Calculated properties

formula & space group & theory & cell volume per atom [Å³/atom] \\
\hline
Ba3S2Te & P-3m1 & PBEsol+D3(BJ) & 33.8 \\
Ag2 Ge1 & P$\bar{1}$ & DFT-PBEsol & 17.0 \\